Compound	Symmetry	System	Functional	Result
RhGeTe	Pbca	temperature: 600, bands: hse06	Boltzmann transport at a constant relaxation time (r²SCAN's bands fitted to HSE06's, with spin-orbit coupling)	thermopower of the undoped material at 600 K 73 μV K⁻¹
CaPb3Te4	Pm-3m	-	HSE06	calculated smallest direct band-gap energy E_g,dir 1.21 eV
rhombohedral HfSiTe3	R-3	-	vdW-DF3-opt2	magnetic moment per atom 0.00 Bohr magnetons per atom
KBiTe2	R-3m	(21-34) surface	r²SCAN+rVV10	surface formation energy 0.38 J/m²
Ba2AlTaO6	Fm-3m	temperature: 300	Boltzmann equation in r²SCAN	directionally averaged lattice thermal conductivity κ_L at room temperature from the r2SCAN phonon BTE 8.77 W/m-K; minimum over directions of the r2SCAN lattice thermal conductivity (LTC) at room temperature 8.80 W/m-K; anisotropy factor κ_lat(max)/κ_lat(min) at room temperature from the BTE with the r2SCAN meta-GGA 1.00; average relative linewidth ⟨Γ/ω⟩ at room temperature from the r2SCAN phonon Boltzmann equation 1.76 %; coherence fraction κ_C/(κ_P + κ_C) at room temperature from r2SCAN BTE calculations 4.24 %
orthorhombic Hf2TiO6	Pca2_1	-	r²SCANh	magnetic moment per atom 0.00 Bohr magnetons per atom
cubic Zr3TiN4	Pm-3m	-	r²SCAN	theoretical density 6.80 g/cm3; E_coh 7.00 eV/atom; DOS at E_F 0.371 per eV per atom
cubic NaBi2Sb3O11	Pn-3	-	r²SCAN	shear modulus 60 GPa; Young's modulus 155 GPa